Q: What does r2SCAN+D4 give for Ta3S2 (I4/mmm) (spin-restricted)?
A: The theoretical density is 11.46 g cm⁻³ and the electronic density of states at the Fermi level N(E_F) is 0.35 per eV per atom.

Task: estimate the r2SCAN result for BaNb4O6 (P4/mmm).
Answer: theoretical density 6.96 g cm⁻³, E_compound − E_competing phases -3 meV/atom, atomisation energy per atom 6.74 eV/atom and electronic density of states at the Fermi level N(E_F) 0.21 per eV per atom